First-principles data

According to DFT (r2SCAN), an O atom (bonded to 1 In and 2 Ga; 3.54 Å from the defect) at an O vacancy holding one H (charge +1; as H on metal; the missing O was bonded to 1 In and 2 Zn; nearest metals In at 1.9 Å, Zn at 2.2 Å, Zn at 2.3 Å, Zn at 3.3 Å and In at 4.1 Å) in InGaZnO₄ (amorphous, low density, 5.24 g/cm³) (remark: such values missed their lab check; a learned potential made the glass; includes a lasting rearrangement of the glass) has a ¹⁷O quadrupole coupling constant (C_Q) of 6.07 MHz and an electric-field-gradient (EFG) asymmetry η of 0.14.